First-principles data

According to PBEsol ΔSCF on HSE06 geometries, a Si atom (bonded to 1 H at 1.47 Å, 2 O at 1.63 to 1.64 Å and 1 N at 1.72 Å; bonded to the added H; 1.8 Å into the amorphous SiO2 from the interface at the Si face (0001) of 4H-SiC) at an O vacancy with added H (charge -1; 1.6 Å into the amorphous SiO2 from the interface at the Si face (0001) of 4H-SiC) in a stack of nitrided SiO2 on the polar faces of 4H-SiC (remark: atoms' shifts narrowly missed their lab check; one small model of the interface; a lower structure may be missing; the frozen core made Si's shifts 12% too large in test molecules; includes this model's interface dipole) has a Si 2p binding energy shift with respect to the average in the interior of defect-free 4H-SiC of 0.70 eV, a Si 2p initial-state shift with respect to the average binding energy in the interior of the 4H-SiC without the defect of -0.25 eV and a final-state term of ΔBE(Si 2p) vs. avg. BE inside defect-free 4H-SiC of 0.95 eV.